Computed values

Cr2Pt9Cu (P4/mmm)
functional: MACE-MPA-0 (machine-learned potential)
volume: 14.9 Å³/atom

C<sub>20</sub>H<sub>16</sub>Br<sub>2</sub> (P-1), +1.5% biaxial strain in the (001) plane, other dimensions held
functional: HISS
mean electron effective mass: 1.67 m_e

NiRu<sub>6</sub>Al (P4/mmm)
functional: PBEsol
bulk modulus: 289 GPa

Na2K2ZnBi2 (R-3m)
functional: HSE06
volume: 40.9 Å³/atom